[HSE06] ordered CdSn0.5Si0.5P2 (I-4): atomic volume = 23.3 Å3/atom
[PBEsol] O6RaSb2 (C2/m) (remark: doubtful: the cell isn't fully relaxed): atomic volume = 16.4 Å3/atom
[PET-OMat-S (machine-learned potential)] GeNiZr (Pnma): atomic volume = 15.7 Å3/atom
[r²SCAN] ScTeZr (P4/nmm): atomic volume = 22.8 Å3/atom
[r²SCAN] ordered Cs0.5Rb0.5BrF (Cmcm): atomic volume = 29.0 Å3/atom
[r²SCAN] ZrTiSn (I4/mmm) (remark: doubtful): atomic volume = 21.1 Å3/atom
[PBEsol] NaLiH2Se2 (Pnn2): atomic volume = 21.6 Å3/atom
[HSE06+D3(BJ)] InSSbTe2 (Cm): atomic volume = 27.8 Å3/atom